Simulation summary

## monoclinic ordered Hf₀.₅Zr₀.₅O₂ [P2₁/m, monoclinic]
DFT (PBEsol) results
separation of the closest pair of atoms: 2.067 angstrom

## monoclinic ordered Zr₀.₆Ti₀.₄C [C2/m, monoclinic]
DFT (PBE) results
separation of the closest pair of atoms: 2.211 angstrom

## RbAuI3 [C2/m]
DFT (r2SCAN) results
separation of the closest pair of atoms: 2.595 angstrom

## monoclinic Ta₂Nb₃WC₆ [C2/m, monoclinic]
DFT (PBEsol) results
separation of the closest pair of atoms: 2.190 angstrom

## monoclinic ordered Sc₀.₆In₀.₄N [C2/m, monoclinic]
DFT (PBEsol) results
separation of the closest pair of atoms: 2.197 angstrom

## monoclinic ordered Ge₀.₅Si₀.₅O₂ [Pc, monoclinic]
DFT (PBEsol) results
separation of the closest pair of atoms: 1.624 angstrom

## Ge2STe [R3m], (11-20) surface, 10.0 Å film
DFT (PBEsol) results
remark: doubtful
separation of the closest pair of atoms: 2.269 angstrom

## NiCdSb4 [P21/c]
DFT (PBE) results
separation of the closest pair of atoms: 2.537 angstrom

## monoclinic W₂MoSi₆ [C2/m, monoclinic]
DFT (r2SCAN) results
separation of the closest pair of atoms: 2.575 angstrom

## monoclinic Ir₂SbAsS₂ [P2₁, monoclinic]
DFT (PBEsol) results
separation of the closest pair of atoms: 2.372 angstrom

## monoclinic TaW [C2/m, monoclinic]
DFT (PBEsol) results
separation of the closest pair of atoms: 2.737 angstrom

## heideite (FeTi₂S₄)
DFT (PBE) results
separation of the closest pair of atoms: 2.347 angstrom

## monoclinic Ru₂CuAl₆ [C2/m, monoclinic]
DFT (r2SCAN) results
separation of the closest pair of atoms: 2.553 angstrom

## monoclinic PbZnS₂ [Cm, monoclinic]
DFT (PBEsol) results
separation of the closest pair of atoms: 2.237 angstrom

## monoclinic ScAlO₃ (scandium aluminate) [C2/m, monoclinic]
DFT (PBE) results
separation of the closest pair of atoms: 1.777 angstrom

## monoclinic CoGe [C2/m]
DFT (PBE) results
separation of the closest pair of atoms: 2.377 angstrom